Ge-doped 3C-SiC (F-43m) with 6.25% of the C sites substituted (3.0×10²¹ cm⁻³), neutral dopants on a regular lattice, r2SCAN cell of the dopant-free crystal, SOC off by HSE06 on r2SCAN geometries (remark: not checked against measurements) → mean energy of the Ge p level in the valence band (above the valence band edge) -0.57 eV, bottom of the Ge p level in the valence band (above the valence band edge) -0.64 eV, top of the Ge p level in the valence band (above the valence band edge) -0.45 eV, filling of the Ge p level in the valence band 100 %, share on Ge of the Ge p level in the valence band 29 %